Simulation summary

r2SCAN+rVV10 run on clean Co(0001), WF6 adsorbed, 0.84 nm² periodic slab model finished: shortest W–Co distance between the molecule and the surface (W in the molecule, Co in the surface) = 2.33 Å, shortest F–Co distance between the molecule and the surface (F in the molecule, Co in the surface) = 2.09 Å, percentage elongation of the most stretched W-F bond of the adsorbate = 20 %, Bader net charge of the adsorbate = -1.30 e